Computed values

clean Mo(110), reaction AcOH → C2H3O2* + H* (by C-H scission; AcOH = acetic acid), 1.12 nm² cell by r²SCAN+rVV10 → qB(reacting Mo, TS) from Bader charge analysis 0.27 e, qB(reacting C, TS) from Bader charge analysis -0.12 e, qB(reacting H, TS) from Bader charge analysis -0.20 e
clean W(110), reaction MoO2Cl2 → MoCl* + O* + O* + Cl* (in which further bonds part too), 1.13 nm² cell by r²SCAN+rVV10 (remark: other bonds change too) → qB(reacting Mo, TS) from Bader charge analysis 1.01 e, qB(reacting O, TS) from Bader charge analysis -1.15 e
amorphous Al2O3 with 7.2×10¹⁴ OH/cm², reaction [C4H11O3Si]* + Mo(CO)6 → [C4H11O3Si]Mo(CO)5* + CO at a full inhibitor layer of butyltrihydroxysilane (bound by Si(nBu)(OH)3 + OH* → SiC4H11O3* + H2O; 3.6 per nm²), 1.11 nm² cell by r²SCAN+rVV10 (remark: one patch of a glass that a learned potential made; the reference layer relaxed to a lower form; the slab has a lower form) → qB(reacting Mo, TS) from Bader charge analysis 1.44 e
clean Pt(111), reaction MoO2Cl2 → MoO2Cl* + Cl*, 1.07 nm² cell by r²SCAN+rVV10 (remark: its electronic state is in doubt) → qB(reacting Mo, TS) from Bader charge analysis 2.21 e, qB(reacting Cl, TS) from Bader charge analysis -0.38 e